- *CH2C(O)CC(C)O + *O → *CHC(O)CC(C)O + *OH on Mo(321): rev-vdW-DF2 (remark: this method missed its lab check) ETS − EIS, with the reactants adsorbed separately as the initial state 1.16 eV
- the reaction CH3CNCH3* + O* → CH3NCCH2* + OH* on Ru(10-11): optB88-vdW//rev-vdW-DF2 (remark: the same calculation in rev-vdW-DF2 missed its lab check) ETS − EIS, with the reactants adsorbed separately as the initial state 1.22 eV